Formula	Symmetry	Case	Theory	Remark	Surface energy [J/m2]
ruthenium monoboride (RuB)	P6̄m2, hexagonal	(303̄1) face	r2SCAN+rVV10	-	3.50
Y₅Si₂Sb₂	Cmce, orthorhombic	(100) face	DFT (r2SCAN)	-	0.71
Nb6InAl	Pm-3	(321) surface	DFT (r2SCAN)	-	2.12
Zr4Fe2N	Fd-3m	(210) surface	DFT (r2SCAN)	-	2.19
ThTiGe₃	P6₃/mmc, hexagonal	(112̄0) face	DFT (r2SCAN)	-	1.27
mercury gallium telluride (HgGa₂Te₄)	I4̄2m, tetragonal	(001) face	r2SCAN+rVV10	-	0.34
YGe₂	Cmcm, orthorhombic	(021) face	DFT (r2SCAN)	-	0.89
Ta16W11Os5	Im-3m	(211) surface	DFT (r2SCAN)	-	3.50
Ba3Au4Sb4	C2/m	(80-1) surface	r2SCAN+rVV10	-	0.62
Ag4SnSe5	P21/c	(110) surface	r2SCAN+rVV10	perhaps lowered by a distortion	0.34
La₈Ti₈NbSb₇O₄₈	P312, trigonal	(112̄0) face	DFT (r2SCAN)	perhaps lowered by a distortion	1.64
hafnium(IV) oxide (HfO₂)	Pca2₁, orthorhombic	(111) face	r2SCAN+rVV10	-	1.70
CuIn2Se4	I-4	(103) surface	r2SCAN+rVV10	perhaps lowered by a distortion	0.54
Y₃MoO₆	R3̄, rhombohedral	(112̄3) face	DFT (r2SCAN)	-	1.36
Pb₂AuI₇	P1̄, triclinic	(11̄0) face	r2SCAN+rVV10	-	0.20
Cu₂Te₂Se	P1̄, triclinic	(100) face	DFT (r2SCAN)	perhaps lowered by a distortion	0.20
SrNiGe₃	I4mm, tetragonal	(101) face, spin-restricted	DFT (r2SCAN)	-	0.93
CaNi₂O₃(O₂)	Pmmn, orthorhombic	(001) face	DFT (r2SCAN)	-	0.96
fcc praseodymium	-	(100) face	DFT (r2SCAN)	-	0.81
Hf7SiO16	P1	(011) surface	DFT (r2SCAN)	-	1.29
silicon dibromide dichloride (SiBr₂Cl₂)	P2₁/c, monoclinic	(010) face	r2SCAN+rVV10	-	0.11
Cu₃Te₂	P2₁/m, monoclinic	(201̄) face	DFT (r2SCAN)	-	0.20
Zr₂MnFe₃	P6₃/mmc, hexagonal	(112̄0) face	DFT (r2SCAN)	-	2.34
PtSeS	P3m1, trigonal	(101̄3) face	r2SCAN+D4	may be polar	0.73